First-principles data

[DFT (LDA)] PtOF2 (Pca2_1), 2D sheet, number of layers: 2: ionization energy = 9.21 eV
[rVV10] (1 0 0) LiMgCl2Br surface (P2_1/m), d_slab = 12.5 Å: ionization energy = 7.19 eV
[rVV10] Ga2TeSe (Pnma), 2D sheet, 1-layer: ionization energy = 5.62 eV
[DFT (r2SCAN)] AgInS2 (Pna21), (100) surface, 3.5 Å film: ionization energy = 5.86 eV